NiFeInO4 (space group #160) was studied in r2SCAN+U, where its mean atomic volume equals 11.2 A^3/atom.